DFT results

## N on O's site near the interface of Al2O3 on Al0.25Ga0.75N(0001), 2.9 Å into the amorphous Al2O3 from interface 2, the N face, (000-1), of Al0.25Ga0.75N against Al2O3, at a site bonded to 3 Al
TASK results
remark: one site in one model; not converged with the cell's size; its depth differs with its charge; the same calculation in HSE06 missed its lab check
thermodynamic charge transition level ε(+2/0) referenced to the Al₀.₂₅Ga₀.₇₅N valence band maximum: 0.24 eV